Computed values

Task: estimate the r2SCAN+rVV10 result for Re(0001) on Mo2N(101) (anti-anatase structure).
Answer: reversible work per unit area to separate the interface into two free surfaces 4.38 J/m2, work of adhesion (capped at twice the metal surface energy) 4.38 J/m2, contact angle 68 ° and interfacial separation 1.03 Å

Task: estimate the r2SCAN+rVV10 with HSE06 band edges result for Pca21 ZrO2(100) on Pnma SrCO3(101).
Answer: valence-band edge of the film above that of the substrate 0.38 eV and conduction-band edge of the film above that of the substrate -0.53 eV

Task: estimate the r2SCAN+rVV10 with HSE06 band edges result for the R-3m KErTe2 (10-14)/P-4m2 HgCdTe2 (001) [zincblende (100)] interface (remark: 4f levels left out).
Answer: valence-band edge of the film above that of the substrate 0.07 eV and conduction-band edge of the film above that of the substrate 1.29 eV

Task: estimate the r2SCAN+rVV10 with HSE06 band edges result for hafnium (0001) on top of magnesium oxide (110).
Answer: n-SBH 2.19 eV

Q: What does r2SCAN meta-GGA give for Sn3Ni on amorphous HfO2 (remark: a learned potential made the glass)?
A: The work function of the metal surface exposed by separating the interface is 4.316 eV and the work of separation W_sep without relaxation is 0.482 J/m2.

Task: estimate the r2SCAN meta-GGA result for substitutional In on the Ge/Si site at the NiSi0.5Ge0.5(10-1)/Si0.5Ge0.5(111) interface (2D concentration of 1.88×10¹⁴ atoms per cm²) (remark: an idealized interface; this method failed its lab check).
Answer: ΔE (substituting for Ge in bulk Si0.5Ge0.5, relative to the main interface site) 1.39 eV, ΔE (substituting for Si in bulk Si0.5Ge0.5, relative to the main interface site) 1.30 eV, energy change on moving the dopant from the main interface site to the Si site in the sixth atomic layer on the Si0.5Ge0.5 side 1.31 eV, energy difference (Ge site in the 3rd atomic plane of Si0.5Ge0.5 minus main interface site) 1.03 eV, site energy w.r.t. the main interface site (substituting for Si, 1st Si0.5Ge0.5 atomic layer) 0.85 eV and site energy w.r.t. the main interface site (substituting for Si, 1st NiSi0.5Ge0.5 atomic layer) 0.00 eV

Q: What does r2SCAN+rVV10 give for C2/m Ni3Sn4(20-1) on P63/mmc CaIn2P2(0001) (remark: this method failed a lab check: work of separation)?
A: The work per unit area to separate the interface into two free surfaces is 1.89 J/m2.

Q: What does r2SCAN+rVV10 give for scandium trialuminide (111) on top of hafnium carbide (110)?
A: The interfacial separation is 2.08 Å.

Task: estimate the r2SCAN+rVV10 result for I41/amd dimolybdenum nitride (001) deposited on Cmcm tin selenide (010).
Answer: shortest nearest-neighbour distance across the interface 2.75 Å and interface dipole Δ 0.00 eV

Task: estimate the r2SCAN+rVV10 result for Pnma lanthanum yttrium oxide (001) deposited on F-43m ScNiSb (110).
Answer: work per unit area to separate the interface into two free surfaces 2.13 J/m2, shortest nearest-neighbour distance across the interface 1.95 Å and interface dipole Δ -1.25 eV

Task: estimate the r2SCAN with HSE06 band edges result for Zr5Te4 on 6H-SiC(000-1) (remark: this method failed its lab check).
Answer: n-SBH 1.06 eV and p-SBH 1.85 eV

Task: estimate the r2SCAN+rVV10 result for Cmcm tin selenide (111) deposited on Ama2 Sr2SnS4 (010).
Answer: work per unit area to separate the interface into two free surfaces 0.64 J/m2, shortest nearest-neighbour distance across the interface 2.63 Å and interface dipole Δ 0.82 eV